Computed values

DFT (PBEsol) predicts that InN$_4$Sc$_3$ (#166) (uniaxial [0001] strain of -4.5%) has a calculated lowest direct band-gap energy E$_{dir}$ of 1.689 eV.